At the r2SCAN ΔSCF on r2SCAN+rVV10 geometries level, a C atom (in C4H10AlO; bonded to 3 H and Al) of the adsorbed product of the step O-H* + AlMe2(OiPr) → O-AlMe(OiPr)* + CH4 on amorphous HfO2 with 6.7 OH groups/nm² (coverage 0.84 × 10¹⁴ cm⁻²) (remark: its lab check passed, but had no case like this; one small patch, and a learned potential made the glass; the product may have lower forms) shows a core-level C 1s binding energy (from the vacuum level of the adsorbate-free surface, calibrated to one measured line) of 288.17 eV.

According to HSE06 ΔSCF on r2SCAN+rVV10 geometries, a C atom (in C10H24N3O3W; bonded to N and 3 C; one of 2 alike) of the adsorbed product of the step O-W(NtBu)2(NMe2)* + O3 → O-W(NtBu)2(NMeCH2-OOOH)* (earlier: W(NtBu)2(NMe2)2 binds at O-H and loses NMe2 as HNMe2) on α-cristobalite SiO2(101) with 4.9 single silanols per nm² (coverage 0.61 per nm²) (remark: its lab check passed, but had no case like this; the product may have lower forms) has a core-level C 1s binding energy (from the vacuum level of the adsorbate-free surface, calibrated to one measured line) of 291.44 eV.

According to PBEsol ΔSCF on r2SCAN+rVV10 geometries, a C atom (bonded to H and C, and to 2 Ru of the surface; one of 2 alike) of intact adsorbed C2H2 on Ru(0001), with a quarter layer of O in hcp hollows (2×2) (coverage 0.99 per nm²) has a core-level C 1s binding energy (from the Fermi level, calibrated to one measured line) of 283.60 eV.

According to r2SCAN ΔSCF on r2SCAN+rVV10 geometries, a C atom (bonded to 2 H, N and C; one of 6 alike) of intact adsorbed Ta(NtBu)(NEt2)3 on amorphous Al2O3 with 7.2 OH groups/nm² (coverage 0.45 × 10¹⁴ cm⁻²) (remark: its lab check passed, but had no case like this; one small patch, and a learned potential made the glass; the surface is metastable, as it has a lower form; at best metastable, as a reacted form is lower) has a core-level C 1s binding energy (from the vacuum level of the adsorbate-free surface, calibrated to one measured line) of 289.99 eV.

According to HSE06 ΔSCF on r2SCAN+rVV10 geometries, a C atom (in a molecule with no bond to the surface; bonded to 2 H, N and C; C-N 1.46 Å, C-C 1.53 Å; one of 5 alike) of intact adsorbed Ta(NtBu)(NEt2)3 on β-Si3N4(0001) surface with 6.0 NH2 and 6.0 NH groups per nm² (coverage 0.67 × 10¹⁴ cm⁻²) (remark: its lab check passed, but had no case like this) has a core-level C 1s binding energy (from the vacuum level of the adsorbate-free surface, calibrated to one measured line) of 290.29 eV.

At the PBEsol ΔSCF on r2SCAN+rVV10 geometries level, a C atom (bonded to 3 C and Hf; one of 2 alike) of intact adsorbed Hf(MeCp)2Me(OMe) on hydroxylated monoclinic ZrO2(-111), with 4.5 bridging OH per nm² (coverage 0.75 per nm²) (remark: its lab check passed, but had no case like this) shows a core-level C 1s binding energy (from the vacuum level of the adsorbate-free surface, calibrated to one measured line) of 289.46 eV.

At the HSE06 ΔSCF on r2SCAN+rVV10 geometries level, a C atom (in C11H24N3Zr; bonded to 3 H and N; one of 6 alike) of reacted ZrCp(NMe2)3 (turned into C11H24N3Zr (with H from the slab, on O)) on hydroxylated anatase TiO2(001) surface (4.7 terminal OH/nm²) (coverage 0.78 × 10¹⁴ cm⁻²) (remark: its lab check passed, but had no case like this; the real surface's full reconstruction is left out; other products may be lower) shows a core-level C 1s binding energy (from the vacuum level of the adsorbate-free surface, calibrated to one measured line) of 290.67 eV.